Q: What does r²SCAN give for Al in Fm3̄m (under uniaxial strain perpendicular to (111), in-plane lattice parameters fixed) (remark: past the first instability in r2SCAN)?
A: The bond length d of the most stretched Al–Al pair at a tensile strain of 18% is 3.167 Å, the bond length d of the most stretched Al–Al pair at a tensile strain of 21% is 3.227 Å, the bond length d of the most stretched Al–Al pair at a tensile strain of 24% is 3.287 Å and the bond length d of the most stretched Al–Al pair at a tensile strain of 27% is 3.347 Å.